formula, case, method, remark, electric quadrupole coupling constant C_Q of the O-17 nucleus [MHz]
amorphous InGaZnO4, "O atom (bonded to 3 In and 1 Zn; 3.66 Å from the defect) at an O vacancy (charge 0; the missing O was bonded to 1 In and 3 Zn; nearest metals In at 1.5 Å, Zn at 2.0 Å, Zn at 2.1 Å, Zn at 2.2 Å and Ga at 3.9 Å)", HSE06 on r2SCAN geometries, such values missed their lab check; a learned potential made the glass, 2.64